DFT results

Crystal & Space group & System & Functional & Remark & Eigenvalue of A(²⁹Si) closest to zero [MHz] & ²⁹Si principal hyperfine coupling constant (intermediate in magnitude) [MHz] & Largest-magnitude principal component of A(²⁹Si) [MHz] \\
\hline
3C-silicon carbide & F$\bar{4}$3m & iron incorporated on the silicon sublattice (Fe$_\text{Si}$), 3C polytype, charge +2, spin 1, about Td symmetry, nucleus: Si with 4 C at 1.87 to 1.92 Å, 3.11 Å from the atom with the most spin, mean of 12 alike & HSE06 & may be spin-contaminated; the isotropic part lacks core polarization & -12.6 & -13.2 & -16.5 \\
diamond cubic silicon & Fd$\bar{3}$m & gold-tellurium pair (Au$_\text{Si}$–Te$_\text{Si}$), charge +1, spin 1, about C3v symmetry, nucleus: Si with 4 Si at 2.32 to 2.36 Å, 3.69 Å from the atom with the most spin, mean of 3 alike & HSE06 & the ground state is unsure; the isotropic part lacks core polarization & 2.20 & 3.33 & 4.00 \\